interstitial O in amorphous In-Ga-Zn oxide (In:Ga:Zn = 10:1:1), at a site where it rests at charge 0 as a peroxide ion, with O bonded to In at 2.13 Å, In at 2.20 Å, and O bonded to In at 2.14 Å, In at 2.29 Å, In at 2.47 Å by r2SCAN (remark: a learned potential made the glass; not checked against measurements, and a related check on crystals missed; one site in one model) -> transition level above valence band (0/-2) 0.42 eV
hexagonal boron nitride, Si(i) by HSE06 (remark: a lower state may be missing; the host's gap may be too narrow; this method missed its lab check) -> transition level above valence band (+2/+1) 2.41 eV, transition level below conduction band (+2/+1) 3.11 eV, transition level above valence band (+1/0) 2.67 eV, transition level below conduction band (+1/0) 2.84 eV, transition level above valence band (0/-1) 3.96 eV, transition level below conduction band (0/-1) 1.55 eV
Sb on In's site beside a vacancy of Se in free-standing monolayer InSe by HSE06 (remark: such values missed their lab check) -> transition level above valence band (+2/+1) 0.37 eV, transition level below conduction band (+2/+1) 1.90 eV, transition level relative to the vacuum level (+2/+1) -6.07 eV, transition level above valence band (+1/0) 0.68 eV, transition level below conduction band (+1/0) 1.59 eV, transition level relative to the vacuum level (+1/0) -5.75 eV
adatom of Au on free-standing monolayer MoS2 (2H) under 2% biaxial compression by HSE06 (remark: such values missed their lab check) -> transition level above valence band (+1/0) 0.63 eV, transition level below conduction band (+1/0) 1.87 eV, transition level relative to the vacuum level (+1/0) -5.65 eV, transition level above valence band (0/-1) 2.22 eV, transition level below conduction band (0/-1) 0.28 eV, transition level relative to the vacuum level (0/-1) -4.06 eV
aluminum nitride, C(N), charge-state-specific ground-state geometry by DD-r2SCAN (remark: not checked against measurements) -> transition level above valence band (0/-1) 2.25 eV, pressure coefficient of the transition level's height above the valence band (0/-1) 4 meV/GPa, pressure coefficient of the transition level's depth below the conduction band (0/-1) 40 meV/GPa
β-gallium oxide (C2/m), W(i) by r2SCAN with HSE06 band edges (remark: a lower state may be missing; spin-orbit coupling matters here, and is left out; less sure for a partly filled d or f shell; an unsure finite-size correction; the host's gap may be too narrow) -> transition level above valence band (+6/+5) 1.48 eV, transition level below conduction band (+6/+5) 2.71 eV, transition level above valence band (+5/+4) 2.15 eV, transition level below conduction band (+5/+4) 2.05 eV, transition level above valence band (+4/+3) 2.70 eV, transition level below conduction band (+4/+3) 1.49 eV
monoclinic HZO (Pc), Cr(Hf), ordered alloy, lowest-energy configuration for each charge state by DD-r2SCAN (remark: not checked against measurements) -> transition level above valence band (0/-1) 1.82 eV, pressure coefficient of the transition level's height above the valence band (0/-1) 12 meV/GPa, pressure coefficient of the transition level's depth below the conduction band (0/-1) 2 meV/GPa
a vacancy of Se beside a vacancy of Se across the layer in free-standing monolayer SnSe (puckered) by HSE06 (remark: such values missed their lab check) -> transition level above valence band (0/-1) 1.13 eV, transition level below conduction band (0/-1) 0.47 eV, transition level relative to the vacuum level (0/-1) -3.64 eV
cubic Y2O3 (Ia-3), interstitial F by DD-RSH-CAM (remark: a lower state may be missing; the guest may have taken a host atom's site; the host's gap may be too wide; this method missed its lab check) -> transition level above valence band (+1/-1) 2.32 eV, transition level below conduction band (+1/-1) 4.76 eV
an adatom of Bi on free-standing monolayer 2H-WSe2 by rev-vdW-DF2 (remark: such values missed their lab check) -> transition level above valence band (+1/0) 0.08 eV, transition level below conduction band (+1/0) 1.52 eV, transition level relative to the vacuum level (+1/0) -5.23 eV, transition level above valence band (0/-1) 1.72 eV, transition level below conduction band (0/-1) -0.12 eV, transition level relative to the vacuum level (0/-1) -3.59 eV
4H-silicon carbide, W(C), site 2b, first coordination shell 4 × Si, average site–Si distance 1.88 Å by G0W0@r2SCAN + r2SCAN relaxation energies (remark: spin-orbit coupling matters here, and is left out; less sure for a partly filled d or f shell; the host's gap may be too narrow; not converged with the cell's size; not checked against measurements) -> transition level above valence band (+2/+1) 1.34 eV, transition level above valence band (+1/0) 1.90 eV, transition level above valence band (0/-1) 3.16 eV [lab value: SiC (4H, P63mc): defect level below the conduction band 1.45 eV (for W, deep donor (+/0), approximate optical photoionization threshold, photo-induced absorption threshold)]
bixbyite dysprosium oxide, F(O) by DD-RSH-CAM (remark: a lower state may be missing; the host's gap may be too wide; this method missed its lab check; 4f levels left out) -> transition level above valence band (+1/0) 5.95 eV, transition level below conduction band (+1/0) 0.79 eV, transition level above valence band (0/-1) 6.54 eV, transition level below conduction band (0/-1) 0.20 eV